Calculated properties

1. LaPdSn2 [P21/m, No. 11]: r2SCAN meta-GGA distance between the nearest palladium and tin atoms 2.61 Å, distance between the nearest lanthanum and tin atoms 3.38 Å
2. SnNS [P21/c, No. 14]: r2SCAN+rVV10 stiffness coefficient c44 36.3 GPa, stiffness coefficient c55 5.6 GPa, stiffness coefficient c66 2.1 GPa, stiffness coefficient c15 0.4 GPa, stiffness coefficient c25 -3.9 GPa, stiffness coefficient c35 -8.2 GPa